## orthorhombic PdNiGe2 [Pmn21]
r2SCAN results
formation enthalpy: -0.30 eV atom⁻¹

## BiSbBr6 [C2]
PBE+D3(BJ) results
formation enthalpy: -0.90 eV atom⁻¹

## cubic CdSe [F-43m]
RPBE results
remark: doubtful: it includes the strain energy of another functional's geometry
formation enthalpy: -0.57 eV atom⁻¹
lab value: CdSe (α, P63mc): formation enthalpy -0.7079 eV/atom (298.15 K, emf)

## monoclinic Pb9Cd3Se4S2Te6 [C2/m]
PBEsol results
formation enthalpy: -0.42 eV atom⁻¹

## NiS2O8 [R3]
PBEsol results
formation enthalpy: -1.05 eV atom⁻¹

## trigonal Hf4SeS7 [P3m1]
LDA results
remark: doubtful: it includes the strain energy of another functional's geometry
formation enthalpy: -1.73 eV atom⁻¹

## trigonal InGaAlP3 [P3m1]
PET-OMat-S (machine-learned potential) results
formation enthalpy: -0.40 eV atom⁻¹

## A15 Nb3Ga
SevenNet-0 (machine-learned potential) results
formation enthalpy: -0.19 eV atom⁻¹

## tetragonal Hf2N2O [I4/mmm]
SevenNet-l3i5+D3(BJ) (machine-learned potential) results
formation enthalpy: -2.27 eV atom⁻¹

## orthorhombic CsRbPb2Cl3IBr2 [Pmm2]
PBEsol results
formation enthalpy: -1.40 eV atom⁻¹

## monoclinic MgZnSi2N4 [P21]
PBE results
formation enthalpy: -0.95 eV atom⁻¹

## ZrSnSe2S2, nanosheet
PET-MAD-S 1.6 (machine-learned potential) results
formation enthalpy: -1.01 eV atom⁻¹